| crystal | symmetry | theory | bulk modulus from hydrostatic compression [GPa] |
|---|---|---|---|
| CoGeS3 | C2221 | r2SCAN, under hydrostatic pressure | 39 |
| Be2Al6O11 | P21 | r2SCAN, under hydrostatic pressure | 233 |
| KNiO2 | C2/m | r2SCAN, under hydrostatic pressure | 28 |